| Formula | Space group | Case | Theory | Result |
|---|---|---|---|---|
| ordered Cd$_{0.5}$Hg$_{0.5}$S$_{0.5}$Te$_{0.5}$ | R3m | +3% biaxial strain in the (0001) plane | PBE | lattice constant a 4.597 Å; lattice constant c 21.37 Å; density 6.021 g/cm³; mean distance to the nearest neighbour 2.671 Å; shortest distance from S to its first shell of neighbours 2.548 Å; longest distance from S to its first shell of neighbours 2.746 Å |
| WNbTiHfN$_{4}$ | P2/m | - | PBEsol | mean distance from the W site to its 6 nearest neighbours 2.209 Å |